DFT results

β-silicon carbide, oxygen-for-carbon substitution next to an aluminum-for-silicon substitution, in its lowest form at each charge / HSE06 (remark: not checked against measurements) / relaxation volume in charge state +1 with the Fermi level at the valence band maximum: 1.0 Å³ / relaxation volume (charge state +1, electron reservoir at the CBM): 0.6 Å³ / formation energy shift per percent of tensile biaxial (001) strain, q = +1, at E$_{F}$ = E$_{V}$: -19 meV/% / dE_f/dε for uniaxial stress ∥ [110] (ε > 0 in tension, q = +1, E$_{F}$ = E$_{VBM}$, min. over orientations): -12 meV/% / max ∂E$_{form}$/∂ε for [110] uniaxial stress, tension positive, maximum taken over orientations, charge state q = +1, ε$_{F}$ = VBM: -9 meV/%